{"formula": "the aqueous cleavage of the Ge-Te bond of GeH2(OH)-TeGeH3 (a cluster model of GeTe) by HCl", "case": "3 further explicit waters, etchant at 1 mol/L, its parts already together, direct path with no adduct", "xc": "PBE0-D3(BJ)/SMD//B3LYP-D4", "remark": "this method missed its lab check; the change with temperature is unreliable", "log10 of the pseudo-first-order Eyring rate constant per bond in s⁻¹ at 80 °C and 1 mol/L preassociated etchant": 3.7}
{"formula": "Si–O bond scission in Si(OH)3-OSi(OH)3, a molecular model of SiO2, via acidic hydrolysis with H3O⁺ in water", "case": "1 further explicit water, etchant at 1 mol/L, associative path", "xc": "ωB97M-V/C-PCM//B3LYP-D4", "remark": "this method missed its lab check; the change with temperature is unreliable; with so few waters the separated reactants lie too high, so the etchant seems too reactive", "log10(k_Eyring/s⁻¹) per bond at 80 °C with 1 mol/L etchant": 0.7, "log10(k_Eyring/s⁻¹) per bond at 160 °C with 1 mol/L etchant": 1.6}
{"formula": "the aqueous cleavage of the Y-O bond of Y(OH)F(H2O)-OY(OH)2(H2O) (a cluster model of Y2O3) by water", "case": "3 further explicit waters, in pure water, hydrolysis", "xc": "LC-ωPBE-D3(BJ)/SMD//B3LYP-D4", "remark": "this method missed its lab check; the change with temperature is unreliable; the metal has fewer neighbors than in many solids, so may react far more easily than its film; the metal may hold too few waters; ωB97M-V's barriers on metals are below measured ones; forms with a further bridge, which can be much lower, were left out", "base-10 logarithm of the per-bond Eyring rate (s⁻¹) in neat water at 80 °C": 6.3, "base-10 logarithm of the per-bond Eyring rate (s⁻¹) in neat water at 160 °C": 7.2}
{"formula": "bond-breaking attack of HF with H3O⁺ on the Si–Si bond of the Si model cluster Si(SiH3)2(OH)-SiH3 in water", "case": "3 additional explicit water molecules, 1 M preassociated etchant, associative pathway", "xc": "PBE0-D3(BJ)/SMD//B3LYP-D4", "remark": "this method missed its lab check; the change with temperature is unreliable", "log10 of the pseudo-first-order Eyring rate constant per bond in s⁻¹ at 80 °C and 1 mol/L preassociated etchant": -7.3}
{"formula": "aqueous cleavage of the Si-P bond of SiH2(OH)-PH2 (a cluster model of phosphorus-doped silicon) by water", "case": "in neat water with 3 additional explicit waters, associative route", "xc": "LC-ωPBE-D3(BJ)/SMD//B3LYP-D4", "remark": "this method missed its lab check; the change with temperature is unreliable", "base-10 logarithm of the per-bond Eyring rate (s⁻¹) in neat water at 80 °C": -2.6, "base-10 logarithm of the per-bond Eyring rate (s⁻¹) in neat water at 160 °C": -1.1}
{"formula": "the aqueous cleavage of the Si-O bond of C8H24O4Si4 (SMILES C[Si]1(C)O[Si](C)(C)O[Si:1](C)(C)[O:2][Si](C)(C)O1, between its mapped atoms) by OH⁻", "case": "3 further explicit waters, etchant at 1 mol/L, associative path", "xc": "PBE0-D3(BJ)/SMD//B3LYP-D4", "remark": "this method missed its lab check; the change with temperature is unreliable", "log10(k_Eyring/s⁻¹) per bond at 80 °C with 1 mol/L etchant": -2.9}
{"formula": "Ge–O bond cleavage in GeCl(OH)2-OGeH3 (a cluster model of GeO2) by HF in aqueous solution", "case": "extra explicit waters: 3, etchant: 1 M, mechanism: associative", "xc": "ωB97M-V/C-PCM//B3LYP-D4", "remark": "this method missed its lab check; the change with temperature is unreliable", "log10(k_Eyring/s⁻¹) per bond at 80 °C with 1 mol/L etchant": 6.1}
{"formula": "Ge-H scission by F⁻(aq) (SiGe model cluster: GeH(SiH3)(OH)-H)", "case": "extra explicit waters: 3, etchant: 1 M, mechanism: associative", "xc": "PBE0-D3(BJ)/SMD//B3LYP-D4", "remark": "this method missed its lab check; the change with temperature is unreliable; rough, as its top isn't a saddle; ωB97M-V's barriers for Ge and SiGe are far above those from measured etch rates", "log10(k_Eyring/s⁻¹) per bond at 80 °C with 1 mol/L etchant": -10.3}
{"formula": "the aqueous cleavage of the Si-N bond of SiF3-N(SiH3)2 (a cluster model of silicon nitride) by HF", "case": "3 further explicit waters, etchant at 1 mol/L, associative path", "xc": "ωB97M-V/C-PCM//B3LYP-D4", "remark": "this method missed its lab check; the change with temperature is unreliable; ωB97M-V's Si-N barriers are far below those from measured etch rates", "log10(k_Eyring/s⁻¹) per bond at 80 °C with 1 mol/L etchant": 4.7}
{"formula": "aqueous cleavage of the Si-O bond of SiF2-O in the ring SiF2O(SiH2O)3 (a cluster model of SiO2) by water (helped by H3PO4)", "case": "extra explicit waters: 3, etchant: 1 M, mechanism: associative", "xc": "ωB97M-V/C-PCM//B3LYP-D4", "remark": "this method missed its lab check; the change with temperature is unreliable", "log10(k_Eyring/s⁻¹) per bond at 80 °C with 1 mol/L etchant": 2.6, "log10(k_Eyring/s⁻¹) per bond at 160 °C with 1 mol/L etchant": 2.3}
{"formula": "F⁻-induced Si–N bond scission in Si(NHSiH3)2(NH2)-NH2 (a cluster representing silicon nitride) in water", "case": "extra explicit waters: 3, etchant: 1 M, mechanism: associative", "xc": "LC-ωPBE-D3(BJ)/SMD//B3LYP-D4", "remark": "this method missed its lab check; the change with temperature is unreliable; ωB97M-V's Si-N barriers are far below those from measured etch rates", "log10(k_Eyring/s⁻¹) per bond at 80 °C with 1 mol/L etchant": 0.9}
{"formula": "hydrolysis of the Al–N bond in the AlN cluster model Al(OH)2(H2O)-NHAl(OH)2(H2O) by H2O in aqueous solution", "case": "+3 explicit H2O, pure H2O, hydrolysis", "xc": "ωB97M-V/C-PCM//B3LYP-D4", "remark": "this method missed its lab check; the change with temperature is unreliable; the metal has fewer neighbors than in many solids, so may react far more easily than its film; the metal may hold too few waters; ωB97M-V's barriers on metals are below measured ones; forms with a further bridge, which can be much lower, were left out", "base-10 logarithm of the per-bond Eyring rate (s⁻¹) in neat water at 80 °C": 4.1, "base-10 logarithm of the per-bond Eyring rate (s⁻¹) in neat water at 160 °C": 5.2}
{"formula": "Si–O bond cleavage in Si(OSiH3)F2-OSiH3 (a cluster model of SiO2) by HF in aqueous solution", "case": "extra explicit waters: 6, etchant: 1 M, mechanism: associative", "xc": "r²SCAN-D4/SMD//B3LYP-D4", "remark": "this method missed its lab check; the change with temperature is unreliable", "log10(k_Eyring/s⁻¹) per bond at 80 °C with 1 mol/L etchant": 5.8}
{"formula": "aqueous cleavage of the B-N bond of B(OH)2-NHB(NH2)2 (a cluster model of boron nitride) by OH⁻", "case": "extra explicit waters: 3, etchant: 1 M, mechanism: associative", "xc": "LC-ωPBE-D3(BJ)/SMD//B3LYP-D4", "remark": "this method missed its lab check; the change with temperature is unreliable", "log10(k_Eyring/s⁻¹) per bond at 80 °C with 1 mol/L etchant": 1.2}
{"formula": "hydrolytic scission of the Si–Si bond of the silicon model cluster Si(SiH3)2(OH)-SiH3 in water with F⁻ assistance", "case": "3 more waters included explicitly, 1 mol dm⁻³ etchant, proceeds directly with no adduct", "xc": "r²SCAN-D4/SMD//B3LYP-D4", "remark": "this method missed its lab check; the change with temperature is unreliable", "log10(k_Eyring/s⁻¹) per bond at 80 °C with 1 mol/L etchant": -1.3}
{"formula": "the aqueous cleavage of the Si-O bond of Si(OSiH3)(OH)F-OSiH3 (a cluster model of SiO2) by OH⁻", "case": "3 further explicit waters, etchant at 1 mol/L, associative path", "xc": "ωB97M-V/C-PCM//B3LYP-D4", "remark": "this method missed its lab check; the change with temperature is unreliable", "log10(k_Eyring/s⁻¹) per bond at 80 °C with 1 mol/L etchant": 4.6}
{"formula": "the aqueous cleavage of the Si-Si bond of SiH2(OH)-Si(OH)3 (a cluster model of silicon) by OH⁻", "case": "3 further explicit waters, etchant at 1 mol/L, associative path", "xc": "PBE0-D3(BJ)/SMD//B3LYP-D4", "remark": "this method missed its lab check; the change with temperature is unreliable", "log10(k_Eyring/s⁻¹) per bond at 80 °C with 1 mol/L etchant": 3.8}
{"formula": "aqueous cleavage of the Si-O bond of Si(OH)2-O in the ring Si(OH)2O(Si(OH)2O)3 (a cluster model of SiO2) by acid hydrolysis with H3O⁺", "case": "extra explicit waters: 3, etchant: 1 M, mechanism: associative", "xc": "PBE0-D3(BJ)/SMD//B3LYP-D4", "remark": "this method missed its lab check; the change with temperature is unreliable; probably too high, as the hydronium must stay beside the bond", "log10(k_Eyring/s⁻¹) per bond at 80 °C with 1 mol/L etchant": -1.4, "log10(k_Eyring/s⁻¹) per bond at 160 °C with 1 mol/L etchant": -0.8}
{"formula": "the aqueous oxidation of the Ge-H bond of GeH(GeH3)F-H (a cluster model of germanium) by peracetic acid", "case": "3 further explicit waters, etchant at 1 mol/L, multistep oxidation", "xc": "r²SCAN-D4/SMD//B3LYP-D4", "remark": "this method missed its lab check; the change with temperature is unreliable; B3LYP-D4 and ωB97M-V disagree, so the saddle may be misplaced; ωB97M-V's barriers for Ge and SiGe are far above those from measured etch rates", "log10(k_Eyring/s⁻¹) per bond at 80 °C with 1 mol/L etchant": 1.7}
{"formula": "OH⁻ attack on Si(OH)F2-H in water leading to Si–H cleavage", "case": "extra explicit waters: 3, etchant: 1 M, mechanism: associative", "xc": "PBE0-D3(BJ)/SMD//B3LYP-D4", "remark": "this method missed its lab check; the change with temperature is unreliable", "log10(k_Eyring/s⁻¹) per bond at 80 °C with 1 mol/L etchant": 3.6}
{"formula": "hydrolytic cleavage by H3O⁺(aq) of the Si–O bond in Si(CH3)3-OSi(CH3)3", "case": "3 more waters included explicitly, 1 mol dm⁻³ etchant, proceeds directly with no adduct", "xc": "ωB97M-V/C-PCM//B3LYP-D4", "remark": "this method missed its lab check; the change with temperature is unreliable; a structure keeps a stray imaginary mode; probably too high, as the hydronium must stay beside the bond", "log10(k_Eyring/s⁻¹) per bond at 80 °C with 1 mol/L etchant": -1.3, "log10(k_Eyring/s⁻¹) per bond at 160 °C with 1 mol/L etchant": -0.2}
{"formula": "HBr-mediated Sn–O bond scission in aqueous Sn(CH3)(OH)2-OSn(OH)2CH3 (a molecular model of a tin-oxo photoresist)", "case": "3 extra explicit H2O, [preassociated etchant] = 1 M, via initial coordination of the entering group to the metal", "xc": "r²SCAN-D4/SMD//B3LYP-D4", "remark": "this method missed its lab check; the change with temperature is unreliable; rough, as its top isn't a saddle; the metal has fewer neighbors than in many solids, so may react far more easily than its film; the metal may hold too few waters; ωB97M-V's barriers on metals are below measured ones; forms with a further bridge, which can be much lower, were left out", "log10 of the pseudo-first-order Eyring rate constant per bond in s⁻¹ at 80 °C and 1 mol/L preassociated etchant": 6.2}
{"formula": "aqueous cleavage of the Si-O bond of Si(OH)2-O in the ring Si(OH)2O(Si(OH)2O) (a cluster model of strained SiO2) by acid hydrolysis with H3O⁺", "case": "extra explicit waters: 3, etchant: 1 M, mechanism: associative", "xc": "PBE0-D3(BJ)/SMD//B3LYP-D4", "remark": "this method missed its lab check; the change with temperature is unreliable; the vibrations don't confirm a saddle; probably too high, as the hydronium must stay beside the bond", "log10(k_Eyring/s⁻¹) per bond at 80 °C with 1 mol/L etchant": 4.6, "log10(k_Eyring/s⁻¹) per bond at 160 °C with 1 mol/L etchant": 4.3}
{"formula": "aqueous cleavage of the Ti-N bond of Ti(OH)3-NHTi(OH)3 (a cluster model of the oxidised surface of a nitride of Ti) by HO2⁻ (keeping its O-O bond)", "case": "3 additional explicit water molecules, 1 M etchant, pathway in which the metal first binds the incoming group", "xc": "r²SCAN-D4/SMD//B3LYP-D4", "remark": "this method missed its lab check; the change with temperature is unreliable; a lower path may exist; the metal has fewer neighbors than in many solids, so may react far more easily than its film; the metal may hold too few waters; ωB97M-V's barriers on metals are below measured ones; forms with a further bridge, which can be much lower, were left out", "log10(k_Eyring/s⁻¹) per bond at 80 °C with 1 mol/L etchant": 8.2}
{"formula": "aqueous cleavage of the As-O bond of As(OH)2-OAs(OH)2 (a cluster model of the native oxide of a III-V compound of As) by HF with H3O⁺", "case": "direct mechanism with no adduct intermediate, 3 additional explicit waters, preformed etchant complex at 1 mol/L", "xc": "LC-ωPBE-D3(BJ)/SMD//B3LYP-D4", "remark": "this method missed its lab check; the change with temperature is unreliable", "log10 of the pseudo-first-order Eyring rate constant per bond in s⁻¹ at 80 °C and 1 mol/L preassociated etchant": 2.8}
{"formula": "aqueous cleavage of the Si-Si bond of Si(SiH3)(NH2)(OH)-SiH3 (a cluster model of silicon with nitrogen) by water", "case": "in neat water with 3 additional explicit waters, associative route", "xc": "PBE0-D3(BJ)/SMD//B3LYP-D4", "remark": "this method missed its lab check; the change with temperature is unreliable", "base-10 logarithm of the per-bond Eyring rate (s⁻¹) in neat water at 80 °C": 1.9, "base-10 logarithm of the per-bond Eyring rate (s⁻¹) in neat water at 160 °C": 2.3}
{"formula": "aqueous oxidation of the Si-Si bond of Si(GeH3)(SiH3)(OH)-SiH3 (a cluster model of SiGe) by peracetic acid", "case": "explicit solvation by 3 extra waters, 1 molar etchant, oxidation in more than one elementary step", "xc": "LC-ωPBE-D3(BJ)/SMD//B3LYP-D4", "remark": "this method missed its lab check; the change with temperature is unreliable", "log10(k_Eyring/s⁻¹) per bond at 80 °C with 1 mol/L etchant": -5.2}
{"formula": "aqueous reaction Hf(OH)3-OSi(OH)3 + F⁻ (Hf–O cleavage, Hf silicate cluster model)", "case": "3 additional explicit water molecules, 1 M etchant, pathway in which the metal first binds the incoming group", "xc": "PBE0-D3(BJ)/SMD//B3LYP-D4", "remark": "this method missed its lab check; the change with temperature is unreliable; the metal has fewer neighbors than in many solids, so may react far more easily than its film; the metal may hold too few waters; ωB97M-V's barriers on metals are below measured ones; forms with a further bridge, which can be much lower, were left out", "log10(k_Eyring/s⁻¹) per bond at 80 °C with 1 mol/L etchant": 6.2}
{"formula": "the aqueous oxidation of the In-P bond of In(OH)2(H2O)-PH2 (a cluster model of InP) by HO2⁻", "case": "3 further explicit waters, etchant at 1 mol/L, multistep oxidation", "xc": "r²SCAN-D4/SMD//B3LYP-D4", "remark": "this method missed its lab check; the change with temperature is unreliable; B3LYP-D4 and ωB97M-V disagree, so the saddle may be misplaced; the metal has fewer neighbors than in many solids, so may react far more easily than its film; the metal may hold too few waters; ωB97M-V's barriers on metals are below measured ones", "log10(k_Eyring/s⁻¹) per bond at 80 °C with 1 mol/L etchant": 3.7}
{"formula": "splitting by F⁻, with water as the solvent, of the Ge–N bond in the Ge(OH)3-NH2 cluster used to model the oxidised surface of a nitride of germanium", "case": "extra explicit waters: 3, etchant: 1 M, mechanism: associative", "xc": "r²SCAN-D4/SMD//B3LYP-D4", "remark": "this method missed its lab check; the change with temperature is unreliable", "log10(k_Eyring/s⁻¹) per bond at 80 °C with 1 mol/L etchant": 7.7}
{"formula": "aqueous cleavage of the Si-Si bond of Si(OSiH3)(SiH3)2-SiH3 (a cluster model of silicon under its native oxide) by HF", "case": "extra explicit waters: 3, etchant: 1 M, mechanism: associative", "xc": "PBE0-D3(BJ)/SMD//B3LYP-D4", "remark": "this method missed its lab check; the change with temperature is unreliable", "log10(k_Eyring/s⁻¹) per bond at 80 °C with 1 mol/L etchant": -3.9}
{"formula": "the aqueous oxidation of the Si-Si bond of SiH(OSiH3)(SiH3)-SiH3 (a cluster model of silicon's native oxide) by peracetic acid", "case": "3 further explicit waters, etchant at 1 mol/L, multistep oxidation", "xc": "r²SCAN-D4/SMD//B3LYP-D4", "remark": "this method missed its lab check; the change with temperature is unreliable", "log10(k_Eyring/s⁻¹) per bond at 80 °C with 1 mol/L etchant": 3.2}